Within DFT (r2SCAN), a neutral In_Sb center in Pd6InSb in P4/mmm, tetragonal (32-atom cell, from the pure elements) is found to have a defect formation energy of -0.10 eV.